Computed values

Compound	Space group	System	Theory	Remark	Result	lab value
tantalum phosphide	I4_1md	-	r²SCAN	-	volume 15.7 Å³/atom	-
Si6ON7	Pm	dopants close together	GGA-PBE	doubtful: it includes the strain energy of another functional's geometry	E(pair) − E(isolated defects) -2.189 eV	-
Sn2SSe	Pmc2_1	-	HSE06@PBE	-	calculated smallest direct gap 1.250 eV	-
NbMoS2Se2	P3m1	neutral S-on-Nb antisite, under -0.8% of biaxial strain in the (0001) plane, 24-atom cell	PBE+D3(BJ)	-	D(E) averaged from about 0.4 eV below to about 0.4 eV above EF 0.170 states/eV per atom	-
Ni2AuSn	Fm-3m	(110) surface, 6.5 Å film	GGA-PBEsol	-	D(E) averaged from about 0.2 eV below to about 0.2 eV above EF 0.624 states/eV per atom	-
Al6PSb3As2	Pm	-	GGA-PBEsol	-	formation enthalpy -0.25 eV/atom	-
Fe3Sn (110) surface	Fm-3m	d_slab = 6.3 Å	LDA	-	net magnetic moment μ 1.79 μB per atom	-
Sr2ZrSnO6 (100) surface	I4/m	d_slab = 5.8 Å	MACE-MPA-0+D3(BJ) (machine-learned potential)	-	E_surf 1.27 J m-2	-
α-quartz silica (0001) surface	-	d_slab = 5.5 Å	GGA-PBEsol	-	VBM depth below vacuum 8.25 eV	SiO2 (amorphous): ionisation energy = 9.4 eV
HfTiN	Cmmm	-	optB88-vdW	-	D(E) averaged from about 0.4 eV below to about 0.4 eV above EF 0.497 states/eV per atom	-
TiAgAl2 (110) surface	P4/mmm	d_slab = 8.1 Å	GGA-PBEsol	-	D(E) averaged from about 0.2 eV below to about 0.2 eV above EF 0.678 states/eV per atom	-
SrCaNbTiO6	Pmmm	-	GGA-PBEsol	doubtful: the cell and its end members may not have kept one structure	energy relative to the composition-weighted average of Sr2NbTiO6 and Ca2NbTiO6 in their P4/mmm forms 1.042 meV atom⁻¹	-
TaW2ZrSe8	Pmm2	-	r2SCAN+D3(BJ)	-	D(E) averaged from about 0.4 eV below to about 0.4 eV above EF 0.410 states/eV per atom	-
In3AsSb2	I-4m2	(100) surface, 4.5 Å film	LDA	-	VBM depth below vacuum 4.99 eV	-
titanium disilicide	-	thin (100)-oriented layer, ≈7 Å thick, Ti → Ta substitution at the outermost Ti sites	GGA-PBE	-	D(E) averaged from about 0.2 eV below to about 0.2 eV above EF 0.616 states/eV per atom	-
HfTiN2	Pmmn	-	r²SCAN	-	formation enthalpy -1.97 eV/atom	-